Compound	Space group	Functional	Bulk modulus in the Reuss approximation at 300 K computed with a machine-learned force field [GPa]
MoNiB	No. 62	a learned potential, Reuss's bound at 300 K, on a structure that the potential relaxed and DFT didn't	290
Zr5NiSb3	No. 193	a learned potential, Reuss's bound at 300 K, on a structure that the potential relaxed and DFT didn't	127.1
Hf6OsSb2	No. 189	PET-OMat, Reuss's bound at 300 K (on a structure that the potential relaxed and DFT didn't)	110
Zr5BeBi3	No. 193	a learned potential, Reuss's bound at 300 K, on a structure that the potential relaxed and DFT didn't	111.2